{"formula": "MgIn2SnP4", "sg": "Pmn2_1", "xc": "HSE06", "computed minimum direct band gap [eV]": 1.87}
{"formula": "Ca2HfS4", "sg": "Cmmm", "xc": "HSE06", "computed minimum direct band gap [eV]": 2.62}